First-principles data

| formula | symmetry | case | method | remark | result |
|---|---|---|---|---|---|
| Mn0.25Ni0.75WO4 | P2/c | substitutionally disordered alloy | r2SCAN+U | - | mean abs. μ_spin in Mn spheres 4.12 μ_B; mean abs. μ_spin in Ni spheres 1.71 μ_B |
| Ti0.5Cr1.5AlC | P63/mmc | random alloy | DFT-r2SCAN | - | mean abs. μ_spin in Cr spheres 1.30 μ_B; mean abs. μ_spin in C spheres 0.07 μ_B |
| CaZr0.75V0.25O3 | Pnma | substitutionally disordered alloy | r2SCAN+U | - | mean abs. μ_spin in V spheres 0.78 μ_B |
| V0.375Mg0.625S | Fm-3m | substitutionally disordered alloy | DFT-r2SCAN | - | mean abs. μ_spin in V spheres 2.42 μ_B |
| Gd0.125Y0.875TiO3 | Pnma | substitutionally disordered alloy | r2SCAN+U | - | mean abs. μ_spin in Gd spheres 6.82 μ_B; mean abs. μ_spin in Ti spheres 0.68 μ_B |
| Ag0.5Ga1.5O3 | C2/m | substitutionally disordered alloy | DFT-r2SCAN | The cell didn't keep the structure that is given, since its atoms moved up to 0.9 Å from their sites, so its values are those of a distorted form | mean abs. μ_spin in Ag spheres 0.11 μ_B |
| CaSn0.125V0.875O3 | Pnma | substitutionally disordered alloy | r2SCAN+U | - | mean abs. μ_spin in V spheres 0.76 μ_B |
| YAl0.125Ti0.875O3 | Pnma | substitutionally disordered alloy | r2SCAN+U | - | mean abs. μ_spin in Ti spheres 0.68 μ_B |